Simulation summary

| compound | case | functional | remark | energy relative to the polar orthorhombic Pca2_1 film [meV per formula unit] |
|---|---|---|---|---|
| polar orthorhombic (Pca21) Hf0.5Zr0.5O2 with Ti on 12.5% of the cation sites | clamped to the polar phase's (001) plane at +2% biaxial strain, in its own lowest orientation, one quasi-random Hf14Zr14Ti4O64 cell | r²SCAN+rVV10 | not checked against measurements | -13.3 |
| Ti-substituted Pbca HfO$_2$ (antipolar orthorhombic), Ti/(all cations) = 12.5% | clamped to the polar phase's (111) plane at +2% biaxial strain, in its own lowest orientation, one quasi-random Hf28Ti4O64 cell | r²SCAN+rVV10 | not checked against measurements | 5.0 |
| polar orthorhombic (Pca21) ZrO2 with Sn on 6.25% of the cation sites | clamped to the polar phase's (111) plane at 0% biaxial strain, in its own lowest orientation, one quasi-random Zr30Sn2O64 cell | DFT-r2SCAN | not checked against measurements | 0.0 |
| vacancy-compensated Ba-doped Pca2₁ HfO$_2$, Ba on 6.25% of cation sites and vacancies on 3.12% of O sites | clamped to the polar phase's (111) plane at -2% biaxial strain, in its own lowest orientation, one quasi-random Hf30Ba2O62 cell | DFT-r2SCAN | not checked against measurements | 0.0 |
| tetragonal (P42/nmc) Hf0.5Zr0.5O2 with Ca on 6.25% of the cation sites and compensating vacancies on 3.12% of the O sites | clamped to the polar phase's (001) plane at 0% biaxial strain, in its own lowest orientation, one quasi-random Hf15Zr15Ca2O62 cell | DFT-PBEsol | the same calculation in r2SCAN+rVV10 missed its lab check; the tetragonal cell is distorted, and is tetragonal only on average | -4.6 |
| vacancy-compensated Zn-doped Pca2₁ ZrO$_2$, Zn on 3.12% of cation sites and vacancies on 1.56% of O sites | clamped to the polar phase's (001) plane at +2% biaxial strain, in its own lowest orientation, one quasi-random Zr31ZnO63 cell | DFT-r2SCAN | not checked against measurements | -13.2 |
| Lu-doped m-HfO$_2$ (P21/c), 6.25 cat% Lu, with 1.56% compensating O vacancies | clamped to the polar phase's (111) plane at -2% biaxial strain, in its own lowest orientation, one quasi-random Hf30Lu2O63 cell | HSE06 on r²SCAN+rVV10 geometries | not checked against measurements; the monoclinic phase is strongly distorted | -18.9 |
| La,Nb-codoped polar orthorhombic HfO$_2$ (Pca2₁) with 6.25% La and 6.25% Nb on the cation sites | clamped to the polar phase's (001) plane at -2% biaxial strain, in its own lowest orientation, one quasi-random Hf28La2Nb2O64 cell | HSE06 on r²SCAN+rVV10 geometries | not checked against measurements | -31.0 |
| Hf$_{0.5}$Zr$_{0.5}$O$_2$ in the antipolar orthorhombic phase, space group Pbca (No. 61) | clamped to the polar phase's (011) plane at -1% biaxial strain, in its own lowest orientation, one quasi-random Hf16Zr16O64 cell | DFT-r2SCAN | not checked against measurements | -15.8 |
| tetragonal ZrO$_2$ in P42/nmc with non-compensating O vacancies at 3.12% of the O sites | clamped to the polar phase's (001) plane at 0% biaxial strain, in its own lowest orientation, Zr32O62 cell | r²SCAN+rVV10 | this method missed its lab check | 25.6 |
| Ce-substituted Pbca Hf$_{0.5}$Zr$_{0.5}$O$_2$ (antipolar orthorhombic), Ce/(all cations) = 6.25% | clamped to the polar phase's (001) plane at +3% biaxial strain, in its own lowest orientation, one quasi-random Hf15Zr15Ce2O64 cell | HSE06 on r²SCAN+rVV10 geometries | not checked against measurements | -4.8 |
| vacancy-compensated Gd-doped Pca2₁ HfO$_2$, Gd on 12.5% of cation sites and vacancies on 3.12% of O sites | clamped to the polar phase's (001) plane at 0% biaxial strain, in its own lowest orientation, one quasi-random Hf28Gd4O62 cell | DFT-PBEsol | not checked against measurements | 0.0 |
| P21/c monoclinic phase of Hf$_{0.5}$Zr$_{0.5}$O$_2$ with Sn dopants occupying 6.25% of cation sites | clamped to the polar phase's (111) plane at -2% biaxial strain, in its own lowest orientation, one quasi-random Hf15Zr15Sn2O64 cell | DFT-PBEsol | not checked against measurements; the monoclinic phase is strongly distorted | -8.0 |
| Hf$_{0.5}$Zr$_{0.5}$O$_2$, tetragonal, S.G. P42/nmc, 12.5% of cation sites occupied by Ce | clamped to the polar phase's (111) plane at 0% biaxial strain, in its own lowest orientation, one quasi-random Hf14Zr14Ce4O64 cell | DFT-r2SCAN | the same calculation in r2SCAN+rVV10 missed its lab check; the tetragonal cell is distorted, and is tetragonal only on average | 32.3 |
| non-polar orthorhombic (Pbcn) HfO2 with Gd on 6.25% of the cation sites and compensating vacancies on 1.56% of the O sites | clamped to the polar phase's (111) plane at +2% biaxial strain, in its own lowest orientation, one quasi-random Hf30Gd2O63 cell | DFT-PBEsol | not checked against measurements | 52.8 |
| vacancy-compensated Ga-doped Pca2₁ ZrO$_2$, Ga on 12.5% of cation sites and vacancies on 3.12% of O sites | clamped to the polar phase's (001) plane at 0% biaxial strain, in its own lowest orientation, one quasi-random Zr28Ga4O62 cell | HSE06 on r²SCAN+rVV10 geometries | not checked against measurements; the polar phase is strongly distorted; the best-oriented polar phase is strongly distorted | 0.0 |